Simulation summary

compound; space group; functional; result
Ca₂RuPdSn₄; Amm2; DFT-r2SCAN; "ε_2 at 0.5 eV excluding the intraband (Drude) term 59; ε_2 at 0.75 eV excluding the intraband (Drude) term 35; ε_2 at 1 eV excluding the intraband (Drude) term 25; ε_2 at 1.25 eV excluding the intraband (Drude) term 22; ε_2 at 1.5 eV excluding the intraband (Drude) term 16; ε_2 at 2 eV excluding the intraband (Drude) term 15"
Sr2Rh2Ga; C2/c; DFT-r2SCAN; "unscreened Drude plasma frequency ħω_p 2.95 eV; minimum unscreened ħω_p over polarizations 2.70 eV; lowest plasmon excitation energy 10.18 eV; solar absorptance of an opaque sample 48 %; T_lum (film thickness 10 nm) 27 %; hyperbolic bandwidth 0.00 eV"
KCr(SeO4)2; C2/m; DFT-r2SCAN; "electron mass parallel to the b-axis 1.1 m0; conduction-band effective mass at 2° from the a axis 2.6 m0; electron effective mass at 2° from the normal to the ab plane 48 m0"
Sc2CrPd9; P4/mmm; DFT-r2SCAN; "nearest-neighbour bond length d(Cr–Pd) 2.76 angstrom; smallest palladium–palladium separation d_min 2.76 angstrom; nearest-neighbour bond length d(Sc–Pd) 2.79 angstrom"
Ca₃Au₄Sn; R-3m; DFT-r2SCAN; "unscreened Drude plasma frequency ħω_p 4.02 eV; minimum unscreened ħω_p over polarizations 3.80 eV; lowest plasmon excitation energy 11.53 eV; −Re(ε)/Im(ε) at a wavelength of 633 nm 0.48; solar absorptance of an opaque sample 34 %; T_lum (film thickness 10 nm) 24 %"
ZrTi₂Au; P4₂/mmc; DFT-r2SCAN; absolute local spin moment on Ti including SOC 0.46 μ_B
PdPtCuSb; F-43m; DFT-r2SCAN; "ε_2 at 0.5 eV excluding the intraband (Drude) term 95; ε_2 at 0.75 eV excluding the intraband (Drude) term 49; ε_2 at 1 eV excluding the intraband (Drude) term 22; ε_2 at 1.25 eV excluding the intraband (Drude) term 8.3; ε_2 at 1.5 eV excluding the intraband (Drude) term 5.3; ε_2 at 2 eV excluding the intraband (Drude) term 13"
lizardite-2H1 (Mg₃Si₂O₅(OH)₄); -; r2SCAN+rVV10 shifted to the HSE06 gap; "photon energy at which the direct absorption coefficient reaches 1 μm⁻¹ 6.32 eV; theoretical onset energy in excess of the band gap E_g 0.04 eV; photon energy at which the direct absorption coefficient reaches 10 μm⁻¹ 8.76 eV; absorption coefficient at 589 nm from direct transitions 0.00 per μm; ideal solar cell efficiency η (thickness L = 0.5 μm, direct absorption) 0.0 %"
MgMnCl6; C2; r2SCAN+U+rVV10 shifted to the HSE06 gap; "refractive index approximately perpendicular to (001) at a wavelength of 589 nm 2.37; refractive index at 589 nm in a direction 4° from the a axis 2.46; refractive index for 589 nm light polarised parallel to the b-axis 2.49"
LaYPd₄; Cmcm; DFT-r2SCAN; formation energy from the elements -0.86 eV atom⁻¹
RbAlBP₂O₈(OH); P2₁/c; r2SCAN shifted to the HSE06 gap; "photon energy at which the direct absorption coefficient reaches 1 μm⁻¹ 8.30 eV; theoretical onset energy in excess of the band gap E_g 1.07 eV; photon energy at which the direct absorption coefficient reaches 10 μm⁻¹ 9.15 eV; absorption coefficient at 589 nm from direct transitions 0.00 per μm; ideal solar cell efficiency η (thickness L = 0.5 μm, direct absorption) 0.0 %"
Hf4PdCu; Cmmm; DFT-r2SCAN; K_0 135 GPa
BaLaPd₂Zn₂; P-3m1; DFT-r2SCAN; "occupation n_4d per Pd atom 9.5; occupied Pd 4d band center relative to the Fermi level -3.08 eV; occupation n_3d per Zn atom 10; occupied Zn 3d band center relative to the Fermi level -7.45 eV"
Ru₇IrO₁₆; Immm; DFT-r2SCAN; "N(E_F) with SOC 0.35 per eV per atom; cohesive energy per atom with spin-orbit coupling (SOC) 5.11 eV atom⁻¹"
Pd₈Au; I4/mmm; DFT-r2SCAN; density of states at the Fermi level 1.53 per eV per atom
NaTlNpCl₅; C2/c; r2SCAN+U; magnetic polarization J 0.18 T
CaSc₄Se₅; C2/m; DFT-r2SCAN; formation energy from the elements -1.89 eV atom⁻¹
Y₃Sc₇; C2/m; DFT-r2SCAN; "shear modulus G 28.6 GPa; Young's modulus E 71.6 GPa; transverse contraction ratio 0.25; density 3.47 g cm⁻³; bulk modulus (K) 47.9 GPa; universal anisotropy index (5G_V/G_R + K_V/K_R − 6) 1.1"
C₁₁H₁₇Br₂InN₄OS; P-1; r2SCAN+rVV10; "hole mass 7° off [10−1] 1.6 m0; hole mass 30° off [101] 7.2 m0; effective mass of holes at 2° to the b-axis 11 m0"
C₁₀H₁₁Br₂CuNO₅S; P-1; r2SCAN+rVV10 shifted to the HSE06 gap; "n(0) 1.79; ε_inf 3.19; real refractive index (589 nm) 1.83; birefringence Δn at long wavelengths 0.358; birefringence at 589 nm 0.404; Abbe's number 23"
Sr3TaN3; P63/m; DFT-r2SCAN; "absolute value of the nuclear quadrupole coupling constant of tantalum 5918 MHz; highest pure quadrupole resonance frequency of tantalum 1268 MHz; EFG tensor eigenvalue V_zz for N -3.31 ×10²¹ V/m²; quadrupole asymmetry parameter for nitrogen 0.94; absolute value of the nuclear quadrupole coupling constant of nitrogen 1.64 MHz; highest pure quadrupole resonance frequency of nitrogen 1.61 MHz"
YRu₂Ga₃; Cmcm; DFT-r2SCAN; "ε_2 at 3 eV excluding the intraband (Drude) term 7.2; ε_2 at 5 eV excluding the intraband (Drude) term 8.3"
Ba₂PuS₆; P4₂/nmc; r2SCAN+rVV10; formation energy from the elements -1.78 eV atom⁻¹
CdNpMoO₆; P4₂nm; DFT-HSE06; theoretical minimum direct band gap 2.07 eV